First-principles data

| Crystal | Space group | Functional | Atomic volume [Å³ per atom] |
|---|---|---|---|
| PtHgF₆ | R3̄, #148 | r²SCAN+rVV10 | 13.6 |